Relaxed structures from a DFT study of SiHCl3 adsorbed on Co/Si-terminated CoSi(100) precovered with 1.9 (Cp) per nm²

They can include metastable forms and reference structures, such as a clean host or a free molecule. Learned potentials proposed many of the starting structures, and made any amorphous part.

A slab (C15Cl3Co64H16Si65), relaxed in rev-vdW-DF2 with the first 64 atoms held:
163
Lattice="12.4992 0 0 0 12.4992 0 0 0 27.5" pbc="T T F"
Co 0 2.219 6
Co 6.25 2.219 6
Co 3.125 5.344 6
Co 9.374 5.344 6
Co 0 8.469 6
Co 6.25 8.469 6
Co 3.125 11.594 6
Co 9.374 11.594 6
Si 0.983 0 6.055
Si 7.232 0 6.055
Si 4.107 3.125 6.055
Si 10.357 3.125 6.055
Si 0.983 6.25 6.055
Si 7.232 6.25 6.055
Si 4.107 9.374 6.055
Si 10.357 9.374 6.055
Si 4.687 0.58 6.874
Si 10.937 0.58 6.874
Co 2.468 1.562 6.929
Co 8.718 1.562 6.929
Si 1.562 3.704 6.874
Si 7.812 3.704 6.874
Co 5.593 4.687 6.929
Co 11.842 4.687 6.929
Si 4.687 6.829 6.874
Si 10.937 6.829 6.874
Co 2.468 7.812 6.929
Co 8.718 7.812 6.929
Si 1.562 9.954 6.874
Si 7.812 9.954 6.874
Co 5.593 10.937 6.929
Co 11.842 10.937 6.929
Co 4.687 2.468 8.21
Co 10.937 2.468 8.21
Co 1.562 5.593 8.21
Co 7.812 5.593 8.21
Co 4.687 8.718 8.21
Co 10.937 8.718 8.21
Co 1.562 11.842 8.21
Co 7.812 11.842 8.21
Si 0.58 1.562 8.264
Si 6.829 1.562 8.264
Si 3.704 4.687 8.264
Si 9.954 4.687 8.264
Si 0.58 7.812 8.264
Si 6.829 7.812 8.264
Si 3.704 10.937 8.264
Si 9.954 10.937 8.264
Co 5.344 0 9.138
Co 11.594 0 9.138
Si 3.125 0.983 9.084
Si 9.374 0.983 9.084
Co 2.219 3.125 9.138
Co 8.469 3.125 9.138
Si 0 4.107 9.084
Si 6.25 4.107 9.084
Co 5.344 6.25 9.138
Co 11.594 6.25 9.138
Si 3.125 7.232 9.084
Si 9.374 7.232 9.084
Co 2.219 9.374 9.138
Co 8.469 9.374 9.138
Si 0 10.357 9.084
Si 6.25 10.357 9.084
Co 0.012 2.221 10.421
Co 6.261 2.221 10.421
Co 3.141 5.344 10.413
Co 9.391 5.34 10.425
Co 0.012 8.475 10.425
Co 6.264 8.476 10.42
Co 3.148 11.597 10.419
Co 9.394 11.597 10.419
Si 0.985 0.008 10.487
Si 7.234 0.002 10.491
Si 4.107 3.114 10.492
Si 10.357 3.116 10.495
Si 0.986 6.251 10.487
Si 7.229 6.253 10.484
Si 4.112 9.366 10.493
Si 10.362 9.378 10.489
Si 4.703 0.55 11.349
Si 10.951 0.554 11.346
Co 2.474 1.53 11.319
Co 8.723 1.523 11.322
Si 1.569 3.702 11.275
Si 7.818 3.696 11.282
Co 5.594 4.676 11.335
Co 11.849 4.685 11.329
Si 4.702 6.8 11.344
Si 10.953 6.82 11.322
Co 2.48 7.773 11.313
Co 8.729 7.782 11.287
Si 1.579 9.949 11.279
Si 7.825 9.939 11.293
Co 5.608 10.927 11.345
Co 11.856 10.936 11.341
Co 4.696 2.441 12.588
Co 10.948 2.445 12.592
Co 1.619 5.62 12.597
Co 7.861 5.62 12.593
Co 4.703 8.69 12.587
Co 10.975 8.73 12.602
Co 7.874 11.847 12.597
Co 1.631 11.87 12.591
Si 3.729 4.677 12.831
Si 0.602 7.778 12.824
Si 3.74 10.925 12.832
Si 9.981 10.925 12.832
Si 0.586 1.518 12.857
Si 6.831 1.512 12.856
Si 9.983 4.657 12.851
Si 6.836 7.772 12.868
Co 2.193 3.105 13.344
Co 8.444 3.095 13.348
Co 2.216 9.339 13.348
Si 0.094 4.018 13.418
Si 6.348 4.005 13.44
Si 9.438 7.196 13.418
Co 8.471 9.308 13.387
Si 0.136 10.277 13.439
Co 11.582 6.166 13.511
Si 6.365 10.243 13.457
Si 3.16 0.968 13.584
Si 9.41 0.961 13.582
Co 5.4 6.102 13.55
Si 3.173 7.195 13.586
Co 5.406 12.337 13.563
Co 11.648 12.344 13.567
C 4.477 5.948 15.449
C 4.434 12.175 15.438
C 10.661 12.195 15.444
C 3.336 0.691 15.573
C 9.59 0.74 15.574
H 4.342 4.883 15.634
C 3.341 6.92 15.586
H 4.257 11.115 15.616
H 10.444 11.141 15.618
C 5.664 0.347 15.672
C 11.909 0.331 15.676
C 5.682 6.67 15.667
H 11.742 9.055 15.738
Cl 11.865 6.148 15.925
H 6.653 6.216 15.866
H 0.334 12.301 15.908
H 6.603 12.342 15.897
H 2.376 0.384 16
H 8.629 0.463 16.019
H 2.383 6.577 15.994
C 5.361 1.709 16.079
C 11.645 1.705 16.068
C 4.006 1.896 16.079
C 10.297 1.935 16.058
C 5.327 8.019 16.071
C 3.964 8.151 16.084
H 12.416 2.439 16.303
H 6.111 2.461 16.327
H 3.484 2.828 16.3
H 9.811 2.892 16.252
H 6.048 8.802 16.308
H 3.406 9.061 16.311
Si 11.331 8.011 16.699
Cl 9.308 8.053 17.004
Cl 12.316 8.227 18.476

A slab (C15Cl3Co64H16Si65), relaxed in rev-vdW-DF2 with the first 64 atoms held:
163
Lattice="12.4992 0 0 0 12.4992 0 0 0 27.5" pbc="T T F"
Co 0 2.219 6
Co 6.25 2.219 6
Co 3.125 5.344 6
Co 9.374 5.344 6
Co 0 8.469 6
Co 6.25 8.469 6
Co 3.125 11.594 6
Co 9.374 11.594 6
Si 0.983 0 6.055
Si 7.232 0 6.055
Si 4.107 3.125 6.055
Si 10.357 3.125 6.055
Si 0.983 6.25 6.055
Si 7.232 6.25 6.055
Si 4.107 9.374 6.055
Si 10.357 9.374 6.055
Si 4.687 0.58 6.874
Si 10.937 0.58 6.874
Co 2.468 1.562 6.929
Co 8.718 1.562 6.929
Si 1.562 3.704 6.874
Si 7.812 3.704 6.874
Co 5.593 4.687 6.929
Co 11.842 4.687 6.929
Si 4.687 6.829 6.874
Si 10.937 6.829 6.874
Co 2.468 7.812 6.929
Co 8.718 7.812 6.929
Si 1.562 9.954 6.874
Si 7.812 9.954 6.874
Co 5.593 10.937 6.929
Co 11.842 10.937 6.929
Co 4.687 2.468 8.21
Co 10.937 2.468 8.21
Co 1.562 5.593 8.21
Co 7.812 5.593 8.21
Co 4.687 8.718 8.21
Co 10.937 8.718 8.21
Co 1.562 11.842 8.21
Co 7.812 11.842 8.21
Si 0.58 1.562 8.264
Si 6.829 1.562 8.264
Si 3.704 4.687 8.264
Si 9.954 4.687 8.264
Si 0.58 7.812 8.264
Si 6.829 7.812 8.264
Si 3.704 10.937 8.264
Si 9.954 10.937 8.264
Co 5.344 0 9.138
Co 11.594 0 9.138
Si 3.125 0.983 9.084
Si 9.374 0.983 9.084
Co 2.219 3.125 9.138
Co 8.469 3.125 9.138
Si 0 4.107 9.084
Si 6.25 4.107 9.084
Co 5.344 6.25 9.138
Co 11.594 6.25 9.138
Si 3.125 7.232 9.084
Si 9.374 7.232 9.084
Co 2.219 9.374 9.138
Co 8.469 9.374 9.138
Si 0 10.357 9.084
Si 6.25 10.357 9.084
Co 0.017 2.22 10.415
Co 6.267 2.215 10.425
Co 9.386 5.348 10.424
Co 3.139 5.351 10.422
Co 0.024 8.473 10.416
Co 6.267 8.47 10.421
Co 3.138 11.598 10.423
Co 9.383 11.597 10.42
Si 4.106 3.127 10.485
Si 10.36 3.126 10.487
Si 0.987 6.24 10.493
Si 7.237 6.253 10.485
Si 4.108 9.379 10.485
Si 10.359 9.379 10.483
Si 0.983 12.489 10.491
Si 7.232 12.491 10.502
Si 4.699 0.565 11.289
Si 10.941 0.577 11.278
Co 2.469 1.551 11.336
Co 8.723 1.563 11.332
Si 1.579 3.675 11.345
Si 7.823 3.697 11.325
Co 11.857 4.649 11.314
Co 5.602 4.662 11.293
Si 4.697 6.81 11.299
Si 10.954 6.824 11.275
Co 2.472 7.803 11.346
Co 8.733 7.81 11.325
Si 1.581 9.927 11.346
Si 7.821 9.932 11.336
Co 5.601 10.895 11.325
Co 11.848 10.902 11.316
Co 4.737 2.487 12.591
Co 10.993 2.495 12.597
Co 1.58 5.566 12.589
Co 7.849 5.617 12.598
Co 4.73 8.717 12.577
Co 11.004 8.742 12.585
Co 1.571 11.817 12.588
Co 7.824 11.814 12.608
Si 0.602 1.55 12.829
Si 9.975 4.657 12.818
Si 0.613 7.799 12.837
Si 6.845 7.814 12.811
Si 9.965 10.892 12.83
Si 6.861 1.53 12.855
Si 3.715 4.647 12.87
Si 3.71 10.888 12.861
Co 11.58 6.219 13.347
Co 11.564 12.475 13.35
Si 3.228 0.877 13.438
Si 9.466 0.904 13.424
Si 6.31 4.083 13.432
Co 5.343 6.193 13.411
Si 9.495 7.158 13.427
Co 5.33 12.451 13.368
Co 8.458 3.049 13.51
Si 3.231 7.131 13.462
Co 2.276 2.976 13.552
Si 0.045 4.075 13.583
Co 2.271 9.234 13.566
Co 8.509 9.248 13.551
Si 0.03 10.327 13.568
Si 6.287 10.297 13.616
C 1.346 2.824 15.448
C 7.997 9.94 15.438
C 1.315 9.1 15.458
H 1.209 1.759 15.633
C 0.213 3.799 15.581
C 6.49 9.976 15.585
C 0.16 10.051 15.567
H 8.61 10.823 15.622
C 2.552 3.543 15.667
H 1.202 8.035 15.657
C 8.428 8.601 15.657
C 2.499 9.854 15.677
H 3.523 3.091 15.868
Cl 8.7 3.443 15.885
H 3.477 9.429 15.892
H 11.752 3.462 15.988
C 7.25 7.815 16.023
H 9.44 8.336 15.964
C 6.143 8.609 16.011
H 11.697 9.697 15.955
C 2.2 4.894 16.067
C 0.838 5.03 16.077
H 6.049 10.814 16.144
C 2.113 11.2 16.059
C 0.747 11.301 16.059
H 8.842 0.566 16.215
H 7.265 6.745 16.237
H 5.128 8.262 16.203
H 2.924 5.674 16.305
H 0.282 5.943 16.296
H 2.815 12.001 16.293
H 0.166 12.203 16.264
Cl 6.079 1.431 16.543
Si 8.089 1.686 16.816
Cl 8.504 1.861 18.808

A slab (C15Cl3Co64H16Si65), relaxed in rev-vdW-DF2 with the first 64 atoms held:
163
Lattice="12.4992 0 0 0 12.4992 0 0 0 27.5" pbc="T T F"
Co 0 2.219 6
Co 6.25 2.219 6
Co 3.125 5.344 6
Co 9.374 5.344 6
Co 0 8.469 6
Co 6.25 8.469 6
Co 3.125 11.594 6
Co 9.374 11.594 6
Si 0.983 0 6.055
Si 7.232 0 6.055
Si 4.107 3.125 6.055
Si 10.357 3.125 6.055
Si 0.983 6.25 6.055
Si 7.232 6.25 6.055
Si 4.107 9.374 6.055
Si 10.357 9.374 6.055
Si 4.687 0.58 6.874
Si 10.937 0.58 6.874
Co 2.468 1.562 6.929
Co 8.718 1.562 6.929
Si 1.562 3.704 6.874
Si 7.812 3.704 6.874
Co 5.593 4.687 6.929
Co 11.842 4.687 6.929
Si 4.687 6.829 6.874
Si 10.937 6.829 6.874
Co 2.468 7.812 6.929
Co 8.718 7.812 6.929
Si 1.562 9.954 6.874
Si 7.812 9.954 6.874
Co 5.593 10.937 6.929
Co 11.842 10.937 6.929
Co 4.687 2.468 8.21
Co 10.937 2.468 8.21
Co 1.562 5.593 8.21
Co 7.812 5.593 8.21
Co 4.687 8.718 8.21
Co 10.937 8.718 8.21
Co 1.562 11.842 8.21
Co 7.812 11.842 8.21
Si 0.58 1.562 8.264
Si 6.829 1.562 8.264
Si 3.704 4.687 8.264
Si 9.954 4.687 8.264
Si 0.58 7.812 8.264
Si 6.829 7.812 8.264
Si 3.704 10.937 8.264
Si 9.954 10.937 8.264
Co 5.344 0 9.138
Co 11.594 0 9.138
Si 3.125 0.983 9.084
Si 9.374 0.983 9.084
Co 2.219 3.125 9.138
Co 8.469 3.125 9.138
Si 0 4.107 9.084
Si 6.25 4.107 9.084
Co 5.344 6.25 9.138
Co 11.594 6.25 9.138
Si 3.125 7.232 9.084
Si 9.374 7.232 9.084
Co 2.219 9.374 9.138
Co 8.469 9.374 9.138
Si 0 10.357 9.084
Si 6.25 10.357 9.084
Co 0.012 2.226 10.425
Co 6.264 2.227 10.421
Co 3.148 5.347 10.419
Co 9.394 5.348 10.419
Co 0.012 8.471 10.421
Co 6.261 8.471 10.421
Co 3.141 11.594 10.413
Co 9.391 11.59 10.425
Si 0.987 0.001 10.487
Si 7.229 0.003 10.484
Si 4.112 3.117 10.493
Si 10.362 3.128 10.489
Si 0.985 6.257 10.487
Si 7.234 6.251 10.491
Si 4.107 9.363 10.492
Si 10.357 9.366 10.495
Si 4.702 0.55 11.344
Si 10.953 0.57 11.322
Co 2.48 1.523 11.313
Co 8.729 1.533 11.287
Si 1.58 3.7 11.279
Si 7.825 3.689 11.293
Co 5.608 4.677 11.345
Co 11.857 4.686 11.341
Si 4.704 6.799 11.349
Si 10.952 6.803 11.346
Co 2.474 7.779 11.319
Co 8.724 7.773 11.322
Si 7.818 9.945 11.281
Si 1.569 9.952 11.275
Co 5.594 10.925 11.334
Co 11.849 10.935 11.329
Co 4.703 2.44 12.587
Co 10.976 2.481 12.602
Co 1.631 5.62 12.591
Co 7.874 5.597 12.597
Co 4.697 8.691 12.588
Co 10.948 8.695 12.592
Co 1.62 11.87 12.597
Co 7.861 11.87 12.593
Si 0.603 1.528 12.825
Si 3.74 4.675 12.832
Si 9.981 4.675 12.833
Si 3.729 10.926 12.83
Si 6.837 1.522 12.868
Si 0.586 7.767 12.857
Si 6.831 7.761 12.856
Si 9.983 10.907 12.851
Co 2.216 3.089 13.348
Co 8.445 9.345 13.348
Co 2.193 9.354 13.344
Si 9.438 0.946 13.418
Co 8.472 3.058 13.387
Si 0.136 4.028 13.439
Si 0.095 10.268 13.418
Si 6.348 10.253 13.439
Si 6.365 3.994 13.457
Co 5.401 12.351 13.55
Co 11.582 12.415 13.511
Si 3.175 0.946 13.588
Co 5.407 6.088 13.563
Co 11.648 6.094 13.567
Si 3.16 7.217 13.584
Si 9.41 7.21 13.582
C 4.435 5.926 15.439
C 10.662 5.945 15.444
C 4.478 12.195 15.448
C 3.346 0.671 15.587
H 4.259 4.866 15.616
H 10.447 4.891 15.619
C 3.337 6.94 15.573
C 9.59 6.988 15.574
H 4.34 11.13 15.632
C 5.686 0.412 15.666
C 5.665 6.598 15.672
C 11.91 6.582 15.676
H 11.767 2.802 15.75
H 0.335 6.054 15.908
H 6.604 6.094 15.897
Cl 11.863 12.394 15.925
H 6.655 12.454 15.865
H 2.388 0.332 15.998
H 2.376 6.633 16
H 8.629 6.709 16.019
C 5.337 1.763 16.071
C 3.975 1.899 16.086
C 5.361 7.96 16.079
C 11.644 7.956 16.067
C 4.006 8.146 16.078
C 10.296 8.184 16.058
H 6.061 2.542 16.309
H 3.421 2.812 16.314
H 6.111 8.713 16.327
H 12.414 8.691 16.302
H 3.483 9.078 16.3
H 9.808 9.141 16.252
Si 11.338 1.758 16.703
Cl 9.314 1.817 16.993
Cl 12.311 1.959 18.489

A slab (C15Cl3Co64H16Si65), relaxed in rev-vdW-DF2 with the first 64 atoms held:
163
Lattice="12.4992 0 0 0 12.4992 0 0 0 27.5" pbc="T T F"
Co 0 2.219 6
Co 6.25 2.219 6
Co 3.125 5.344 6
Co 9.374 5.344 6
Co 0 8.469 6
Co 6.25 8.469 6
Co 3.125 11.594 6
Co 9.374 11.594 6
Si 0.983 0 6.055
Si 7.232 0 6.055
Si 4.107 3.125 6.055
Si 10.357 3.125 6.055
Si 0.983 6.25 6.055
Si 7.232 6.25 6.055
Si 4.107 9.374 6.055
Si 10.357 9.374 6.055
Si 4.687 0.58 6.874
Si 10.937 0.58 6.874
Co 2.468 1.562 6.929
Co 8.718 1.562 6.929
Si 1.562 3.704 6.874
Si 7.812 3.704 6.874
Co 5.593 4.687 6.929
Co 11.842 4.687 6.929
Si 4.687 6.829 6.874
Si 10.937 6.829 6.874
Co 2.468 7.812 6.929
Co 8.718 7.812 6.929
Si 1.562 9.954 6.874
Si 7.812 9.954 6.874
Co 5.593 10.937 6.929
Co 11.842 10.937 6.929
Co 4.687 2.468 8.21
Co 10.937 2.468 8.21
Co 1.562 5.593 8.21
Co 7.812 5.593 8.21
Co 4.687 8.718 8.21
Co 10.937 8.718 8.21
Co 1.562 11.842 8.21
Co 7.812 11.842 8.21
Si 0.58 1.562 8.264
Si 6.829 1.562 8.264
Si 3.704 4.687 8.264
Si 9.954 4.687 8.264
Si 0.58 7.812 8.264
Si 6.829 7.812 8.264
Si 3.704 10.937 8.264
Si 9.954 10.937 8.264
Co 5.344 0 9.138
Co 11.594 0 9.138
Si 3.125 0.983 9.084
Si 9.374 0.983 9.084
Co 2.219 3.125 9.138
Co 8.469 3.125 9.138
Si 0 4.107 9.084
Si 6.25 4.107 9.084
Co 5.344 6.25 9.138
Co 11.594 6.25 9.138
Si 3.125 7.232 9.084
Si 9.374 7.232 9.084
Co 2.219 9.374 9.138
Co 8.469 9.374 9.138
Si 0 10.357 9.084
Si 6.25 10.357 9.084
Co 0.012 2.226 10.425
Co 6.264 2.227 10.421
Co 3.148 5.347 10.419
Co 9.394 5.348 10.419
Co 0.012 8.471 10.421
Co 6.261 8.471 10.421
Co 3.141 11.594 10.413
Co 9.391 11.59 10.425
Si 0.986 0.001 10.487
Si 7.229 0.003 10.484
Si 4.112 3.117 10.493
Si 10.362 3.129 10.489
Si 0.985 6.257 10.487
Si 7.234 6.251 10.491
Si 4.107 9.363 10.491
Si 10.357 9.366 10.495
Si 4.702 0.551 11.344
Si 10.953 0.571 11.322
Co 2.48 1.523 11.313
Co 8.728 1.533 11.287
Si 1.58 3.7 11.279
Si 7.824 3.689 11.294
Co 5.608 4.678 11.345
Co 11.856 4.686 11.34
Si 4.704 6.8 11.349
Si 10.951 6.803 11.347
Co 2.474 7.779 11.319
Co 8.723 7.773 11.322
Si 7.818 9.946 11.281
Si 1.569 9.952 11.275
Co 5.594 10.926 11.335
Co 11.849 10.935 11.329
Co 4.703 2.441 12.587
Co 10.976 2.481 12.602
Co 1.631 5.62 12.59
Co 7.874 5.598 12.598
Co 4.696 8.691 12.588
Co 10.948 8.695 12.592
Co 1.619 11.87 12.597
Co 7.861 11.87 12.593
Si 0.602 1.528 12.824
Si 3.74 4.676 12.833
Si 9.981 4.676 12.833
Si 3.728 10.926 12.83
Si 6.836 1.523 12.869
Si 0.586 7.767 12.856
Si 6.832 7.762 12.856
Si 9.983 10.907 12.851
Co 2.216 3.089 13.348
Co 8.444 9.346 13.348
Co 2.193 9.354 13.345
Si 9.438 0.947 13.417
Co 8.471 3.058 13.387
Si 0.136 4.027 13.438
Si 0.094 10.268 13.418
Si 6.348 10.254 13.44
Si 6.365 3.995 13.458
Co 11.582 12.416 13.511
Si 3.173 0.946 13.587
Co 5.406 6.091 13.563
Co 11.649 6.093 13.567
Si 3.159 7.216 13.582
Si 9.411 7.211 13.583
Co 5.4 12.351 13.55
C 4.439 5.931 15.44
C 10.661 5.943 15.444
C 4.473 12.196 15.449
C 3.34 0.672 15.586
H 4.272 4.87 15.623
H 10.441 4.89 15.617
C 3.333 6.936 15.572
C 9.594 6.992 15.575
H 4.335 11.131 15.63
C 5.68 0.414 15.668
C 5.663 6.615 15.671
C 11.912 6.574 15.676
H 11.82 2.806 15.759
H 0.334 6.041 15.908
H 6.607 6.12 15.896
Cl 11.853 12.395 15.927
H 6.65 12.456 15.868
H 2.382 0.331 15.995
H 2.373 6.622 15.996
H 8.633 6.717 16.023
C 5.33 1.764 16.073
C 3.967 1.9 16.086
C 11.652 7.949 16.068
C 5.348 7.975 16.076
C 3.991 8.149 16.076
C 10.306 8.184 16.059
H 6.053 2.544 16.312
H 3.413 2.812 16.312
H 6.09 8.735 16.321
H 12.427 8.68 16.303
H 3.46 9.076 16.295
H 9.823 9.143 16.253
Si 11.361 1.769 16.706
Cl 9.336 1.871 16.978
Cl 12.322 1.945 18.5

A slab (C15Cl3Co64H16Si65), relaxed in rev-vdW-DF2 with the first 64 atoms held:
163
Lattice="12.4992 0 0 0 12.4992 0 0 0 27.5" pbc="T T F"
Co 0 2.219 6
Co 6.25 2.219 6
Co 3.125 5.344 6
Co 9.374 5.344 6
Co 0 8.469 6
Co 6.25 8.469 6
Co 3.125 11.594 6
Co 9.374 11.594 6
Si 0.983 0 6.055
Si 7.232 0 6.055
Si 4.107 3.125 6.055
Si 10.357 3.125 6.055
Si 0.983 6.25 6.055
Si 7.232 6.25 6.055
Si 4.107 9.374 6.055
Si 10.357 9.374 6.055
Si 4.687 0.58 6.874
Si 10.937 0.58 6.874
Co 2.468 1.562 6.929
Co 8.718 1.562 6.929
Si 1.562 3.704 6.874
Si 7.812 3.704 6.874
Co 5.593 4.687 6.929
Co 11.842 4.687 6.929
Si 4.687 6.829 6.874
Si 10.937 6.829 6.874
Co 2.468 7.812 6.929
Co 8.718 7.812 6.929
Si 1.562 9.954 6.874
Si 7.812 9.954 6.874
Co 5.593 10.937 6.929
Co 11.842 10.937 6.929
Co 4.687 2.468 8.21
Co 10.937 2.468 8.21
Co 1.562 5.593 8.21
Co 7.812 5.593 8.21
Co 4.687 8.718 8.21
Co 10.937 8.718 8.21
Co 1.562 11.842 8.21
Co 7.812 11.842 8.21
Si 0.58 1.562 8.264
Si 6.829 1.562 8.264
Si 3.704 4.687 8.264
Si 9.954 4.687 8.264
Si 0.58 7.812 8.264
Si 6.829 7.812 8.264
Si 3.704 10.937 8.264
Si 9.954 10.937 8.264
Co 5.344 0 9.138
Co 11.594 0 9.138
Si 3.125 0.983 9.084
Si 9.374 0.983 9.084
Co 2.219 3.125 9.138
Co 8.469 3.125 9.138
Si 0 4.107 9.084
Si 6.25 4.107 9.084
Co 5.344 6.25 9.138
Co 11.594 6.25 9.138
Si 3.125 7.232 9.084
Si 9.374 7.232 9.084
Co 2.219 9.374 9.138
Co 8.469 9.374 9.138
Si 0 10.357 9.084
Si 6.25 10.357 9.084
Co 0.013 2.215 10.422
Co 6.261 2.222 10.418
Co 3.137 5.353 10.425
Co 9.391 5.352 10.421
Co 0.019 8.471 10.419
Co 6.275 8.475 10.42
Co 3.135 11.588 10.419
Co 9.386 11.596 10.421
Si 4.107 3.126 10.495
Si 10.355 3.13 10.487
Si 7.238 6.244 10.492
Si 0.987 6.252 10.494
Si 4.112 9.384 10.488
Si 10.359 9.376 10.491
Si 0.981 12.486 10.493
Si 7.23 12.489 10.492
Si 4.681 0.579 11.282
Si 10.943 0.572 11.283
Co 2.479 1.538 11.302
Co 8.718 1.551 11.333
Si 1.568 3.695 11.304
Si 7.829 3.676 11.344
Co 5.604 4.651 11.319
Co 11.86 4.653 11.301
Si 4.707 6.829 11.278
Si 10.953 6.81 11.296
Co 2.486 7.812 11.336
Co 8.736 7.803 11.345
Si 1.577 9.928 11.345
Co 5.599 10.91 11.321
Co 11.847 10.897 11.321
Si 7.83 9.927 11.35
Co 4.738 2.502 12.611
Co 10.986 2.493 12.593
Co 1.61 5.61 12.609
Co 7.834 5.568 12.584
Co 11 8.721 12.596
Co 4.759 8.753 12.592
Co 1.576 11.822 12.59
Co 7.823 11.82 12.589
Si 6.851 1.553 12.821
Si 3.74 4.672 12.85
Si 0.607 7.8 12.825
Si 6.871 7.811 12.832
Si 0.615 1.54 12.857
Si 9.968 4.642 12.87
Si 3.708 10.904 12.857
Si 9.959 10.888 12.859
Co 5.356 6.225 13.343
Co 5.309 12.489 13.35
Co 11.576 12.469 13.347
Si 3.203 0.931 13.445
Si 9.476 0.88 13.439
Co 2.214 3.071 13.408
Co 11.601 6.178 13.389
Si 3.268 7.159 13.437
Co 8.524 2.975 13.549
Si 0.096 4.064 13.462
Si 9.495 7.119 13.459
Si 6.303 4.077 13.585
Co 2.276 9.219 13.558
Co 8.536 9.215 13.565
Si 0.037 10.334 13.583
Si 6.284 10.354 13.584
C 7.588 2.827 15.447
C 1.297 9.051 15.436
C 7.554 9.058 15.438
H 7.444 1.762 15.625
C 6.46 3.808 15.579
H 1.097 7.992 15.601
H 7.368 7.998 15.613
C 0.217 10.085 15.574
C 6.464 10.081 15.57
C 8.799 3.536 15.67
C 2.539 9.7 15.668
C 8.789 9.719 15.674
H 9.765 3.076 15.871
H 3.473 9.183 15.884
H 9.723 9.207 15.902
H 5.494 3.48 15.98
H 5.502 9.782 15.999
H 11.755 9.796 16.012
C 8.455 4.89 16.068
C 7.094 5.035 16.073
C 2.262 11.068 16.071
C 8.496 11.084 16.082
C 0.912 11.283 16.067
C 7.143 11.281 16.077
H 9.183 5.664 16.309
H 6.541 5.948 16.298
H 3.025 11.81 16.306
H 9.252 11.829 16.334
H 0.416 12.234 16.268
H 6.627 12.216 16.301
Cl 2.727 5.574 16.607
Cl 4.91 7.668 18.029
Si 3.122 6.695 18.276
H 2.049 7.689 18.47
Cl 3.245 5.469 19.904
